Simulation summary

Task: estimate the r2SCAN result for monoclinic Sc3MgNi (space group P21/m, no. 11).
Answer: DOS at EF 0.69 per eV per atom

Q: What does r2SCAN give for RhTe (space group P21/c)?
A: The DOS at EF is 0.47 per eV per atom.

Q: What does r2SCAN give for orthorhombic Hf2Zn2In (space group Cmmm, no. 65)?
A: The DOS at EF is 0.38 per eV per atom.

Q: What does r2SCAN give for tetragonal Cr3Pd12Al (space group P4/mmm, no. 123)?
A: The DOS at EF is 1.17 per eV per atom.

Task: estimate the r2SCAN+rVV10 result for orthorhombic RbBi4S6 (space group Cmcm, no. 63).
Answer: DOS at EF 0.16 per eV per atom

Q: What does r2SCAN give for tetragonal PdGa5 (space group I4/mcm, no. 140)?
A: The DOS at EF is 0.20 per eV per atom.

Task: estimate the r2SCAN result for orthorhombic Sc2Pd5Sn (space group Pbam, no. 55).
Answer: DOS at EF 0.60 per eV per atom

Task: estimate the r2SCAN result for tetragonal Ce3Ni2B2N3 (space group I4/mmm, no. 139).
Answer: DOS at EF 0.61 per eV per atom

Q: What does r2SCAN give for orthorhombic V3Rh5 (space group Cmmm, no. 65)?
A: The DOS at EF is 0.66 per eV per atom.

Task: estimate the r2SCAN result for hexagonal Hf3AlB8 (space group P6/mmm, no. 191).
Answer: DOS at EF 0.13 per eV per atom

Q: What does r2SCAN+rVV10 give for monoclinic BaRhSb (space group P21/c, no. 14)?
A: The DOS at EF is 0.25 per eV per atom.

Q: What does r2SCAN give for tetragonal La15Mg4Al (space group P4/mmm, no. 123)?
A: The DOS at EF is 1.16 per eV per atom.

Q: What does r2SCAN give for monoclinic Y6C2O2N (space group C2/m, no. 12)?
A: The DOS at EF is 0.21 per eV per atom.

Q: What does r2SCAN give for orthorhombic Sr6Au2In (space group Immm, no. 71)?
A: The DOS at EF is 0.75 per eV per atom.

Q: What does r2SCAN give for Y2ZrN3 (space group I4/mmm)?
A: The DOS at EF is 0.18 per eV per atom.

Task: estimate the r2SCAN result for Ag5Au (space group P4/mmm).
Answer: DOS at EF 0.26 per eV per atom

Task: estimate the r2SCAN result for tetragonal Ni7GaAs2 (space group I4/mmm, no. 139).
Answer: DOS at EF 0.35 per eV per atom

Task: estimate the r2SCAN result for cubic TiCu2Zn (space group Fm-3m, no. 225).
Answer: DOS at EF 0.39 per eV per atom

Q: What does r2SCAN give for tetragonal LaYAg2As4 (space group P4mm, no. 99)?
A: The DOS at EF is 0.22 per eV per atom.

Q: What does r2SCAN give for Pd8GaAl2 (space group C2/m)?
A: The DOS at EF is 0.34 per eV per atom.

Q: What does r2SCAN give for tetragonal CoNiAs (space group P4/nmm, no. 129)?
A: The DOS at EF is 0.27 per eV per atom.

Q: What does r2SCAN+U+rVV10 give for trigonal Rb3Ag2NiCl9 (space group P-3m1, no. 164)?
A: The DOS at EF is 0.25 per eV per atom.

Task: estimate the r2SCAN result for hexagonal Mg2Ni (space group P6222, no. 180).
Answer: DOS at EF 0.47 per eV per atom

Q: What does r2SCAN give for cubic PaFe3B (space group Pm-3m, no. 221)?
A: The DOS at EF is 0.28 per eV per atom.